First-principles data

| compound | space group | method | remark | highest phonon wavenumber at q = 0 (without LO–TO splitting) [cm⁻¹] |
|---|---|---|---|---|
| orthorhombic intermetallic Ti3TaCo4Al4 | Pmm2, #25 | EAM (force field) | doubtful: it relaxed to a cell whose proportions differ from the given one's by over 8%; without LO-TO splitting | 324 |